Calculated properties

- aqueous oxidation of the Si-H bond of Si-H at a corner of a ten-atom cage cut from silicon and capped with H, as on a (111) face (a cluster model of silicon) by H2O2 with HCl, microsolvated by 3 additional waters, 1 M etchant with its components preassociated, oxidation in a single step: ωB97M-V/SMD//B3LYP-D4 (remark: this method missed its lab check; probably too high, as this functional overestimates saddles with a long O-O bond) Gibbs energy of the transition state relative to the separated reactants (Si-O forms, H-O forms, Si-H breaks, O-O breaks and 2 H transfers, 25 °C) 139.8 kJ/mol
- scission by aqueous OH⁻ of the Nb–N bond in a NbO(OH)₂-NHNbO(OH)₂ cluster modeling the oxidized surface of niobium nitride, hydrolytic pathway, 1 M etchant, 3 added explicit waters: LC-ωPBE-D3(BJ)/SMD//B3LYP-D4 (remark: this method missed its lab check; includes the metal's uptake of water; the metal may hold too few waters; forms with a further bridge, which can be much lower, were left out) Gibbs energy of the transition state relative to the separated reactants (Nb-N breaks, 25 °C) -93.3 kJ/mol, Gibbs energy of the product complex relative to the separated reactants (25 °C) -162.5 kJ/mol
- acid hydrolysis of the Ti–N bond by aqueous H₃O⁺ in the Ti(OH)₃-NHTi(OH)₃ cluster model of an oxidized titanium nitride surface, hydrolytic pathway, 1 M etchant, 3 added explicit waters: PBE0-D3(BJ)/SMD//B3LYP-D4 (remark: this method missed its lab check; no saddle was found, so a constrained structure stands in for it; includes the metal's uptake of water; the metal may hold too few waters; forms with a further bridge, which can be much lower, were left out) Gibbs energy of the transition state relative to the separated reactants (Ti-N breaks, 25 °C) -5.4 kJ/mol
- H₂O₂ oxidation of the Ge–Ge linkage of GeH₂(GeH₃)-GeH₃ (a molecular model of germanium) in water, oxidation in a single elementary step, 1 molar etchant, 3 more waters included explicitly: LC-ωPBE-D3(BJ)/SMD//B3LYP-D4 (remark: this method missed its lab check) Gibbs energy of the transition state relative to the separated reactants (2 Ge-O bonds form, Ge-Ge breaks and O-O breaks, 25 °C) 201.9 kJ/mol
- wet-chemical oxidation of SiGe by aqueous peracetic acid as modeled at the Si-H bond of the SiH(GeH₃)₂-H cluster, oxidation in a single elementary step, 1 molar etchant, 3 more waters included explicitly: LC-ωPBE-D3(BJ)/SMD//B3LYP-D4 (remark: this method missed its lab check) Gibbs energy of the transition state relative to the separated reactants (Si-O forms, H-O forms, Si-H breaks, O-O breaks and H transfer, 25 °C) 163.6 kJ/mol